Computed values

Sn$_{6}$S$_{3}$Te$_{2}$Se [#8] was studied in r2SCAN (remark: doubtful: the reference from which the result counts may be unsound), where its energy of mixing from Sn2STe and Sn2SSe in the Cm structure equals 3.432 meV/atom.